Computed values

According to PET-OMat-S (machine-learned potential), alpha-VIr in Cmmm (-2.4% uniaxial strain along [010]) has a lowest ω_opt(Γ) (< 0 if imaginary) of 108.0 cm-1. At the r²SCAN level, Ag2BaCl6Ge in R3, No. 146 shows a lowest ω_opt(Γ) (< 0 if imaginary) of 34.93 cm-1, an ε_∞ (isotropic average) of 3.594, an orientationally averaged refractive index in the long-wavelength limit of 1.896 and a birefringence Δn (n_e − n_o) of -0.044. At the CHGNet 0.3.0 (machine-learned potential) level, CdHgS2 in P-4m2, No. 115 (at a pressure of 4 GPa) shows a lowest ω_opt(Γ) (< 0 if imaginary) of 22.37 cm-1. According to r²SCAN, Cu2MgSr in R-3m, No. 166 has a lowest ω_opt(Γ) (< 0 if imaginary) of 79.41 cm-1, a phonon-limited basal-plane resistivity at 300 K of 9.114 micro-ohm cm, a phonon-limited resistivity along the c axis at 300 K of 23.54 micro-ohm cm, a λ_ep of 0.348 and a 300 K electron mean free path of 11.12 nm. According to r²SCAN, BiLaNa2S3Te in Pm, No. 6 (+0.5% [001] uniaxial strain) has a lowest ω_opt(Γ) (< 0 if imaginary) of 49.45 cm-1, an ε_∞ (isotropic average) of 6.716 and an orientationally averaged refractive index in the long-wavelength limit of 2.592. At the r²SCAN+D3(BJ) level, Cs3ReO4 in I-42m shows a lowest ω_opt(Γ) (< 0 if imaginary) of 52.13 cm-1, an ε_∞ (isotropic average) of 3.298, an orientationally averaged refractive index in the long-wavelength limit of 1.816 and a birefringence Δn (n_e − n_o) of -0.039. At the PBEsol level, CdMg5O6 in P4/mmm, No. 123 shows a lowest ω_opt(Γ) (< 0 if imaginary) of 92.70 cm-1. At the r²SCAN level, KSrRhF6 in P312 shows a lowest ω_opt(Γ) (< 0 if imaginary) of -59.23 cm-1, an ε_∞ (isotropic average) of 2.281, an orientationally averaged refractive index in the long-wavelength limit of 1.510 and a birefringence Δn (n_e − n_o) of -0.017. According to HSE06, MAX-phase AlNTi2 (-2% [1-100] uniaxial strain) has a lowest ω_opt(Γ) (< 0 if imaginary) of 110.0 cm-1. At the r²SCAN level, TiV2Ga3 in Cmmm (+1.2% uniaxial strain along [010]) shows a lowest ω_opt(Γ) (< 0 if imaginary) of 173.6 cm-1. According to PBEsol, AuSbSn2 in R3m, No. 160 has a lowest ω_opt(Γ) (< 0 if imaginary) of 69.95 cm-1. At the PET-MAD-S 1.6 (machine-learned potential) level, monoclinic P2W shows a lowest ω_opt(Γ) (< 0 if imaginary) of 127.4 cm-1. At the r²SCAN level, Sn3CGe2 in I-4m2 shows a lowest ω_opt(Γ) (< 0 if imaginary) of 51.98 cm-1. At the SevenNet-l3i5+D3(BJ) (machine-learned potential) level, CdHgMg2Te4 in P3m1, No. 156 (+2% biaxial strain parallel to (0001), zero out-of-plane strain) shows a lowest ω_opt(Γ) (< 0 if imaginary) of 20.33 cm-1. According to r²SCAN, VO2 in Fm-3m (on the lattice of CrO2) (remark: doubtful) has a lowest ω_opt(Γ) (< 0 if imaginary) of -60.55 cm-1. According to MACE-MPA-0 (machine-learned potential), Au7Co in Fm-3m, No. 225 (remark: not the ground state) has a lowest ω_opt(Γ) (< 0 if imaginary) of 25.86 cm-1. According to MACE-MPA-0 (machine-learned potential), CdO5SiSn in C2/c, No. 15 has a lowest ω_opt(Γ) (< 0 if imaginary) of 17.35 cm-1. According to CHGNet 0.3.0 (machine-learned potential), Cu2In in Cmcm (+0.5% biaxial strain in the (001) plane) has a lowest ω_opt(Γ) (< 0 if imaginary) of 28.02 cm-1. According to SevenNet-0 (machine-learned potential), Ag2O4SiZn in I-42m, No. 121 has a lowest ω_opt(Γ) (< 0 if imaginary) of 40.35 cm-1. According to rVV10, SiCl3 in R-3 (at 8 GPa) has a lowest ω_opt(Γ) (< 0 if imaginary) of 66.47 cm-1. At the GFN1-xTB (tight binding) level, AlAs4Ga5P2 in R3, No. 146 (+2.4% [1-100] uniaxial strain) shows a lowest ω_opt(Γ) (< 0 if imaginary) of 54.57 cm-1. At the r²SCAN+rVV10 level, SSe4Sn3Te in Cm, No. 8 (same cell size and shape as Pt3Se4TeS) shows a lowest ω_opt(Γ) (< 0 if imaginary) of 10.83 cm-1. According to PET-OMAD-S (machine-learned potential), CdSeTe2Zn2 in P2, No. 3 (+1.2% [010] uniaxial strain) has a lowest ω_opt(Γ) (< 0 if imaginary) of 26.67 cm-1. At the rVV10 level, SnS in P63mc shows a lowest ω_opt(Γ) (< 0 if imaginary) of 23.89 cm-1. According to PBEsol, N2SeZr2 in P63/mmc, No. 194 (ε_biax = +0.5% in the (0001) plane) has a lowest ω_opt(Γ) (< 0 if imaginary) of 73.96 cm-1. According to r²SCAN, Ca8N2P2SeTe in Amm2, No. 38 has a lowest ω_opt(Γ) (< 0 if imaginary) of -28.28 cm-1. At the r²SCAN level, BaHf2O6Sr in R3, No. 146 ([0001], [11-20] shear strain component = +2.25%) shows a lowest ω_opt(Γ) (< 0 if imaginary) of 103.0 cm-1, an ε_∞ (isotropic average) of 3.733 and an orientationally averaged refractive index in the long-wavelength limit of 1.932. According to PET-OMAD-S (machine-learned potential), Ga2SSe2 in Cm, No. 8 has a lowest ω_opt(Γ) (< 0 if imaginary) of 25.57 cm-1, a Tr(κ_L)/3 at 300 K of 4.313 W/(m·K) and a lattice thermal conductivity (κ_xx + κ_yy + κ_zz)/3 at 300 K with one isotope per element of 4.398 W/(m·K). At the r²SCAN level, Ga5P3As2 in C2 shows a lowest ω_opt(Γ) (< 0 if imaginary) of 104.7 cm-1, an ε_∞ (isotropic average) of 10.14 and an orientationally averaged refractive index in the long-wavelength limit of 3.185. At the r²SCAN level, BiO4Sb in I41/a, No. 88 (same cell size and shape as BiVO4) shows a lowest ω_opt(Γ) (< 0 if imaginary) of 28.71 cm-1. According to r²SCAN, OSe3Sr4 in Pmmm, No. 47 has a lowest ω_opt(Γ) (< 0 if imaginary) of -130.7 cm-1, an ε_∞ (isotropic average) of 4.571 and an orientationally averaged refractive index in the long-wavelength limit of 2.138. According to LDA, Cl2Li4O in I4/mmm, No. 139 has a lowest ω_opt(Γ) (< 0 if imaginary) of 134.8 cm-1, an ε_∞ (isotropic average) of 3.199, an orientationally averaged refractive index in the long-wavelength limit of 1.788 and a birefringence Δn (n_e − n_o) of -0.005.